DFT results

Li3Sb (space group Fm-3m), at 4.5 GPa; DFT (PBEsol); GH: 37.00 GPa; VRH Young's modulus: 89.16 GPa; c11: 71.37 GPa; c12: 39.88 GPa; c44: 64.75 GPa
dibarium silicide (space group #62); DFT (PBEsol); GH: 13.25 GPa; VRH Young's modulus: 33.92 GPa; Poisson's ratio (Voigt–Reuss–Hill average): 0.280; longitudinal wave velocity of the polycrystalline aggregate: 3.067 km/s; polycrystalline shear wave velocity: 1.696 km/s; elastic Debye temperature θD: 169.8 K